r2SCAN+rVV10 predicts that the reaction O-H* + Ru(PhEt)(Et-chd) → O-Ru(Et-chd)(PhEt·H)* (Ru(PhEt)(Et-chd) = (1-ethyl-1,4-cyclohexadiene)(ethylbenzene)ruthenium) on amorphous WO3 with 4.1 OH/nm² (model of the native oxide on W) (1.46 nm² cell) (remark: this method missed its lab check on barriers; a lower path may exist; an electron probably moves on adsorption; crowded by its periodic images; may be too low, as electrons probably enter the slab's coarsely sampled conduction band; one patch of a glass that a learned potential made; the adsorbed molecule is an ion) has a ΔE‡ (from the adsorbed state) of 0.76 eV.
r2SCAN+rVV10 predicts that the reaction C2H5* + H* → C2H6(g) (recombinative desorption) at two bonded surface atoms (Ga-C2H5 and N-H) on otherwise adsorbate-free GaN(11-20) surface (1.14 nm² cell) (remark: this method missed its lab check on barriers) has an Ea of 2.06 eV and a barrier for the back reaction of the adsorbed products of 1.50 eV.
r2SCAN+rVV10 predicts that the reaction O-H* + HfCp2Me2 → O-Hf(C5H5)2Me* + CH4 (HfCp2Me2 = bis(cyclopentadienyl)dimethylhafnium) on methylated amorphous SiO2 with 2.8 Si-CH3/nm² and 1.4 OH/nm² (model of SiOCH) (1.45 nm² cell) (remark: this method missed its lab check on barriers; one patch of a glass that a learned potential made; the slab may have a lower form) has a ΔE‡ (from the adsorbed state) of 0.41 eV and an ETS − E(separated reactants) of -0.34 eV.
rev-vdW-DF2//r2SCAN+rVV10 predicts that the reaction H2O(g) → OH* + H* (dissociative adsorption) at neighbouring atoms of two dimers in one row (bare Ge and bare Ge) on clean Ge(001)-2×1 (2.56 nm² cell) (remark: r2SCAN+rVV10 missed its lab check on barriers) has a transition-state energy relative to the adsorbed state of 0.77 eV, a saddle-point energy relative to the separated reactants of 0.29 eV and a ΔE‡_rev of 1.01 eV.
ωB97M-V//r2SCAN+rVV10 predicts that the reaction H* + H* → H2(g) (recombinative desorption) at two neighbouring top atoms (Sc-H and Ga-H) on hydrogen-covered GaN(0001) (H on three top atoms in four, 1.05 nm² cell) (remark: r2SCAN+rVV10 missed its lab check on barriers) has an Ea of 1.49 eV, a barrier for the back reaction of the adsorbed products of 0.41 eV and an overall reaction barrier, maximum energy rise from any state to a subsequent state, including product desorption of 1.49 eV.
RPBE//r2SCAN+rVV10 predicts that the ligand transfer F* + SiHCl(CH3)2 → H* + SiFCl(CH3)2, which hands H to a top Al atom (originally bonded to 2 O and 2 F) on amorphous Al2O3 with 7.2 F per nm² (1.11 nm² cell) (remark: r2SCAN+rVV10 missed its lab check on barriers; one patch of a glass that a learned potential made; the barrier may be largely the molecule's release from another site; the surface is metastable, as it has a lower form) has a ΔE‡ relative to the adsorbed state of 1.04 eV, a transition-state energy vs. reactants at infinite separation of 0.99 eV, an ETS − E_products(ads) of 0.43 eV and an overall activation energy with desorption included, taken as the largest climb from any state to a later one of 1.04 eV.
PBE0-D3(BJ) on r2SCAN+rVV10 geometries predicts that the reaction Si-N + NH3 → Si-NH2 + H-N of one molecule with one Si-N bond in amorphous SiOCN with 11% H (modelled as Si40O40N18C10H14) (at one 1.8 Å bond picked for a low transition state, with the attacked Si bonded to 1 O, 2 N and 1 C, and the leaving N to 3 Si at angles of 111° and 131° to the bond) (remark: barely checked against measurements; the glass is a bond-switching model; other bonds change too; probably about 0.2 eV too low, to judge by coupled cluster on molecules; includes the molecule's move from another atom, where it may react more easily) has an activation energy relative to the molecule's lowest-energy state next to the bond of 0.73 eV.
r2SCAN+rVV10 predicts that the etch step (*Si)GeH3 → *SiH + GeH2(g) (GeH2 leaving; once the site has reacted with 2 H2) on Si0.5Ge0.5(100)-(2×1), with one H on each dimer atom (at the Ge that starts bonded to H at 1.53, H at 1.53, H at 1.54 and Si at 2.39 Å, whose 1.53 Å bond breaks, whose 2.39 Å bond breaks, 1.22 nm² cell) (remark: this method missed its lab check on barriers; a lower path may exist; one random arrangement of the alloy; the products lie above the transition state; the saddle covers only part of the step) has an Ea of 1.30 eV and an effective barrier (largest energy rise from an earlier to a later state along the pathway, including desorption) of 2.08 eV.
RPBE//r2SCAN+rVV10 predicts that the reaction AsH3(g) → AsH2* + H* (dissociative adsorption) at facing atoms of two dimer rows (bare Si and bare Si) on bare Si(001)-2×1 surface (2.36 nm² cell) (remark: r2SCAN+rVV10 missed its lab check on barriers; a state with two lone dangling bonds may have a lower, spin-polarized form) has a transition-state energy relative to the adsorbed state of 0.16 eV, a saddle-point energy relative to the separated reactants of -0.27 eV and a ΔE‡_rev of 1.20 eV.
rev-vdW-DF2//r2SCAN+rVV10 gives the reaction O-H* + Hf(OtBu)4 → O-Hf(OtBu)3* + tBuOH (Hf(OtBu)4 = tetrakis(tert-butoxo)hafnium) at a full inhibitor layer of aniline (bound by aniline + OH* → C6H6N* + H2O; 4.2 per nm²) on amorphous HfO2 film surface with an areal OH density of 6.7/nm² (1.19 nm² cell) (remark: not checked against measurements; a surface atom is drawn up, over an unknown barrier; an unconfirmed saddle; crowded by its periodic images; one patch of a glass that a learned potential made) a ΔE‡ (from the adsorbed state) of 2.46 eV.
RPBE//r2SCAN+rVV10 gives the reaction N-AlMe(OiPr)* + NH2 → N-Al(OiPr)(CH2)* + NH3 (hydrogen abstraction by a radical; following N-H* + AlMe2(OiPr) → N-AlMe(OiPr)* + CH4; the grafted Al is bonded to one N and one NH2 of the surface) on AlN(10-10) slab whose top Al atoms each carry one NH2 and whose top N atoms each carry one H (0.93 nm² cell) (remark: not checked against measurements) a transition-state energy above the adsorbed reactants of 0.17 eV, a relative energy of the TS (separated reactants = 0) of 0.17 eV, a transition-state energy relative to the adsorbed products of 0.66 eV and an effective barrier with desorption included (largest climb from any state to a later one along the reaction path) of 0.17 eV.
HSE06-D3(BJ)//r2SCAN+rVV10 with a CCSD(T) cluster correction gives the etch step (*N)2(*NH)Ge(NH2) + HF(g) → (*N)2(*NH)GeF + NH3(g) (HF replacing NH2; Ge in place of the reacting Si atom) on NH2/NH-terminated β-Si3N4(0001) (6.0 NH2/nm², 6.0 NH/nm²) (1.50 nm² cell) (remark: r2SCAN+rVV10 missed its lab check on barriers; a higher saddle may lie on the way; the saddle covers only a later part of the step) an intrinsic activation barrier (referenced to the adsorbed reactants) of 1.08 eV and a relative TS energy (separated reactants = 0) of 0.45 eV.